Ga4 Li1 Zn5 in R-3m; HSE12s; DOS within ~0.2 eV of E_F: 0.249 states/eV per atom
ordered Sb2S0.5Se2.5 in C2/m; r2SCAN+D3(BJ); DOS within ~0.2 eV of E_F: 0.091 states/eV per atom
V3Ni4 in I4/mmm; DFT (PBEsol); DOS within ~0.2 eV of E_F: 0.937 states/eV per atom
B3 In1 N3 P1 in Amm2, under an applied pressure of 4 GPa; GFN1-xTB (tight binding) (remark: doubtful: it relaxed to a cell whose proportions differ from the given one's by over 8%); DOS within ~0.2 eV of E_F: 0.308 states/eV per atom
C4 Nb1 Si1 Ta2 in P3m1; DFT-LDA; DOS within ~0.2 eV of E_F: 0.379 states/eV per atom
Ca2 Rh3 Ti1 in R-3m, (11-20) biaxial strain, ε_∥ = +3.6%, ε_⊥ = 0; DFT (PBEsol); DOS within ~0.2 eV of E_F: 0.891 states/eV per atom; energy relative to the unstrained structure: 34.56 meV/atom; average in-plane stress (tensile positive): 8.306 GPa
Zr2Ti4GeAs2 in Amm2, +3% biaxial strain in the (001) plane; LAK; DOS within ~0.2 eV of E_F: 0.375 states/eV per atom
Hg8 Ni1 in I4/mmm, at the lattice parameters of NiAu8; DFT (r2SCAN); DOS within ~0.2 eV of E_F: 0.382 states/eV per atom